Calculated properties

formula	space group	case	functional	result
orthorhombic AlCuSTe	I2_12_12_1, No. 24	Si_Al defect, 1 out of 8	r2SCAN meta-GGA	computed largest eigenvalue gap in the neighborhood of the Fermi level 0.468 eV; computed occupied-unoccupied gap 0.000 eV
PbSnSSe	Pm	neutral Pb-on-Sn antisite (next to 3 Se), 32-atom cell, from the pure elements	rVV10	formation enthalpy -0.05 eV